Calculated properties

We ran r2SCAN on Sn2FeBa3O9 (P-3m1, trigonal) (+1.6% [11-20] uniaxial strain) and found that its mean transverse strain is -0.393 %.